SrCaMgPSb (Cmc2<sub>1</sub>) by LDA (remark: doubtful: it includes the strain energy of another functional's geometry) -> enthalpy of formation -1.09 eV per atom